First-principles data

* zinc aluminum silicide (ZnAl4Si) in I4_1/amd, no. 141: mBEEF electronic DOS in a window of about ±0.4 eV centered on the Fermi energy 0.360 states/eV per atom